| compound | space group | system | method | remark | result | observed |
|---|---|---|---|---|---|---|
| Ba5SrO6 | C2/m | (131) surface, ending in Ba5SrO6 over Ba5SrO6, from the bulk band edges | HSE06 hybrid DFT | - | IP 4.00 eV | - |
| cubic strontium lanthanum oxide (SrLa2O4) | Fd-3m | H interstitial, under the most favorable growth conditions for the defect | r2SCAN with HSE06 band edges | - | formation energy with the Fermi level at midgap 0.69 eV | - |
| triclinic PuSe2Br2 | P-1 | - | r2SCAN+rVV10 | - | hull distance 44 meV per atom; atomization energy per atom 3.74 eV/atom; ρ_calc 6.07 g/cm^3; ΔHf (incl. SOC) -1.330 eV/atom | - |
| rock-salt YSb | Fm-3m | (111) surface, ending in half a plane of Y over Sb | r2SCAN+rVV10 | - | work function Φ 2.31 eV | - |
| monoclinic copper titanium telluride (Cu2TiTe3) | C2/m | (100)-oriented surface, terminated by Cu over 2 Te | r2SCAN meta-GGA | - | surface energy σ 0.30 J m-2 | - |
| LaMnSiN | P4/nmm | (001) surface, ending in N over La | r2SCAN meta-GGA | - | local magnetic moment of the topmost Mn atoms 2.77 Bohr magnetons | - |
| thortveitite-type In2Si2O7 | - | In diffusion via vacancies, ion charge: 3, path: the easiest | r2SCAN on a learned potential's paths | - | diffusion energy barrier 2.03 eV | - |
| orthorhombic Li4CaB10O16(OH)4 | Pnc2 | vacancy on the H sublattice, 4c site (0.32, 0.12, 0.36) | r2SCAN with HSE06 band edges | further charges may be stable | (0/-) thermodynamic transition level above the valence band edge 2.08 eV; (0/-) thermodynamic transition level below the conduction band edge 4.77 eV | - |
| tetragonal Tm-Co-Ga compound TmCoGa5 | P4/mmm | (100)-oriented surface, terminated by TmCoGa2 over 3 Ga and, on the other side, terminated by 3 Ga over TmCoGa2 | r2SCAN meta-GGA | - | average surface formation energy 1.33 J m-2; tensile surface stress averaged over both faces and all in-plane directions 1.9 N/m | - |
| orthorhombic lanthanum tin germanide (La5Sn2Ge) | Pbam | neutral vacancy on the La sublattice, 2a position, fractional coordinates 0, 0, 0, lanthanum-rich environment | r2SCAN meta-GGA | - | ΔEf 1.51 eV | - |
| monoclinic Na3BP2 | P21/c | C incorporated on the P sublattice, on the 4e position, fractional coordinates 0.45, 0.06, 0.73 | r2SCAN with HSE06 band edges | further charges may be stable | ZPL position for electron capture by a center of charge 0 1.47 eV; relaxation energy for electron capture in charge state 0 0.51 eV; mean phonon energy Eph for capture of an electron by the 0 charge state 38 meV; lower-bound Huang-Rhys factor for capture of an electron by the defect with charge 0 13.6; classical electron capture barrier for charge state 0 0.44 eV; luminescence band maximum for radiative capture of an electron by the defect with charge 0 0.95 eV | - |
| monoclinic ZrSeS2 | P21/m | - | r2SCAN+rVV10 | - | layer strain upon isolation from the bulk 0.0 %; centre-to-centre layer separation in the crystal 9.05 angstrom; minimum interlayer atom–atom distance 3.61 angstrom | - |
| orthorhombic manganese arsenide (Mn3As) | Cmcm | neutral vacancy on the As sublattice, As-rich limit | r2SCAN meta-GGA | - | ΔEf 3.16 eV | - |
| tetradymite (Bi2Te2S) | - | S on the Bi site | r2SCAN+rVV10 with HSE06 band edges | further charges may be stable | unpaired-electron count n_unp at a net charge of 0 1; unpaired-electron count n_unp at a net charge of -1 0.00 | - |
| α2-Ti3Ga | - | (0001)-oriented surface, terminated by Ti3Ga over Ti3Ga | r2SCAN meta-GGA | - | surface energy σ 2.10 J m-2 | - |
| tetragonal barium lanthanum zinc sulfide (BaLa2ZnS5) | I4/mcm | Li incorporated on the Zn sublattice, under the most favorable growth conditions for the defect | r2SCAN with HSE06 band edges | - | formation energy with the Fermi level at midgap -0.07 eV | - |
| trigonal magnesium mercury sulfide (MgHg4S5) | P3m1 | (11-20)-oriented surface, terminated by MgHg4S5 over MgHg4S5, from the bulk band edges | r2SCAN+rVV10 | - | IP 5.41 eV | - |
| double perovskite Sr2GdRuO6 | - | (10-1)-oriented surface, terminated by O over O and O | r2SCAN meta-GGA | - | surface energy σ 1.25 J m-2 | - |
| SrCuSbOSe2 | P21/m | Sb vacancy, in the growth that favours it most | r2SCAN with HSE06 band edges | further charges may be stable | defect formation energy at the valence band maximum (q = +1) 2.02 eV; defect formation energy at the valence band maximum (q = -1) 2.86 eV; defect formation energy at the valence band maximum (q = -3) 4.33 eV | - |
| LiBO2 | I-42d | Mn on Li's site, in the growth that favours it most | r2SCAN with HSE06 band edges | further charges may be stable | formation energy with the Fermi level at midgap 1.45 eV | - |
| BaSi0.75Ge0.25O3 | P212121 | substitutionally disordered alloy | HSE06 hybrid DFT | - | computed band-gap energy 6.01 eV | - |
| NiAs-type PtSb | P63/mmc | (10-11) surface, ending in half a plane of Pt over Sb | r2SCAN meta-GGA | - | outward displacement of the outermost Pt atoms relative to the slab centre -1.55 angstrom | - |
| zircon-type ZrSiO4 | - | F incorporated on the O sublattice neighboring P incorporated on the Si sublattice | r2SCAN meta-GGA | - | metastable (2+/+) thermodynamic transition level above the valence band edge 3.55 eV; metastable (+/0) thermodynamic transition level above the valence band edge 2.52 eV; metastable (-/2-) thermodynamic transition level above the valence band edge 4.59 eV; metastable (2-/3-) thermodynamic transition level above the valence band edge 5.45 eV | - |
| Tm2Ti2O7 | Fd-3m | self-trapped hole | r2SCAN meta-GGA | - | self-trapping energy 0.43 eV; energy level above the valence band maximum 1.56 eV; energy cost of the lattice distortion 1.13 eV | - |
| triclinic BaFe2(P2O7)2 | P-1 | (001)-oriented surface, terminated by half a plane of Ba over O | r2SCAN+U | - | outward displacement of the outermost Ba atoms relative to the slab centre -0.68 angstrom | - |
| low-temperature Ag7PS6 argyrodite | - | F incorporated on the S sublattice, 12b (0.11 0.62 0.12), allowed μi giving the lowest defect E_form | r2SCAN with HSE06 band edges | - | defect formation energy at the valence band maximum (q = +1) -0.17 eV; defect formation energy at the valence band maximum (q = -1) 2.62 eV | - |
| monoclinic zirconium tin fluoride (ZrSnF6) | P2/c | Dy incorporated on the Sn sublattice | r2SCAN+rVV10 with HSE06 band edges | 4f levels left out | (+/0) thermodynamic transition level above the valence band edge 3.58 eV; (+/0) thermodynamic transition level below the conduction band edge 1.44 eV | - |
| orthorhombic molybdenum oxide (MoO3) | Cmcm | (111)-oriented surface, terminated by half a plane of O over O and O, from the bulk band edges | r2SCAN meta-GGA | - | IP 8.21 eV | MoO3 (Pnma): ionisation energy = 9.5 eV |
| Ge3N4 | P31c | (10-10) surface, ending in 2 Ge over N and, on the other side, ending in Ge over Ge and 2 N | r2SCAN meta-GGA | - | average surface formation energy 2.07 J m-2; tensile surface stress averaged over both faces and all in-plane directions -1.1 N/m | - |
| orthorhombic Zr3PdPt2In2Ga | Amm2 | (010)-oriented surface, terminated by half a plane of ZrPdGa over In | r2SCAN meta-GGA | - | surface energy σ 1.70 J m-2 | - |
| tetragonal SrZnPF | P4/nmm | Li incorporated on the Zn sublattice, under the most favorable growth conditions for the defect | r2SCAN with HSE06 band edges | - | defect formation energy at the valence band maximum (q = 0) 0.39 eV; defect formation energy at the valence band maximum (q = -1) 0.44 eV | - |
| trigonal magnesium cadmium telluride (MgCdTe2) | P3m1 | Cd on the Te site, Wyckoff site 1a, x = 0, y = 0, z = 0.63 | r2SCAN+rVV10 with HSE06 band edges | - | (2+/+) thermodynamic transition level above the valence band edge 1.15 eV; (2+/+) thermodynamic transition level below the conduction band edge 1.08 eV; (+/0) thermodynamic transition level above the valence band edge 1.20 eV; (+/0) thermodynamic transition level below the conduction band edge 1.03 eV; (0/-) thermodynamic transition level above the valence band edge 2.13 eV; (0/-) thermodynamic transition level below the conduction band edge 0.09 eV | - |